First-principles data

m-HfO<sub>2</sub>, P atom occupying an O lattice site (P<sub>O</sub>), on the O site with 3 Hf neighbours at a mean 2.08 Å, net spin 1 μB at charge +6 and 0 μB at charge +5, in a metastable form at charge +5 by DD-r2SCAN (remark: it has rearranged away from the named sites; one charge is never the lowest (negative U); an unsure charge correction) => mass-weighted displacement ΔQ between the charge states (+6/+5) 6.29 amu^½ Å, largest displacement of an atom between the charge states (+6/+5) 0.65 Å